a-InGaZnO4 at a low density of 4.75 g/cm³, random O atom, defect-free by LAK with a full core hole on r2SCAN geometries (remark: such values missed their lab check; a learned potential made the glass) => O K-edge absorption onset averaged over the 4 sites bonded to 1 In and 2 Ga (0.25 Mb threshold, 1 eV broadening, calibrated to the measured ZnO peak) 532.33 eV, site-averaged O K-edge XANES onset energy (8 sites with 1 In, 1 Ga, and 1 Zn nearest neighbors, 0.25 Mb cross-section criterion, 1 eV broadening, energy scale aligned with the measured ZnO peak) 531.60 eV, O K-edge absorption onset averaged over the 3 sites bonded to 1 In and 2 Zn (0.25 Mb threshold, 1 eV broadening, calibrated to the measured ZnO peak) 531.36 eV, O K-edge XAS centroid (528–548 eV, 1 eV broadening, calibrated to the measured ZnO peak, averaged over 32 sites) 538.45 eV, centroid energy Ec of the O K-edge X-ray absorption spectrum (integration window 528–548 eV, 1 eV broadening, measured ZnO peak as energy calibrant, smallest value for 32 sites) 537.98 eV, highest O K-edge XAS centroid among 32 sites (528–548 eV window, 1 eV broadening, aligned to the experimental peak of ZnO) 538.79 eV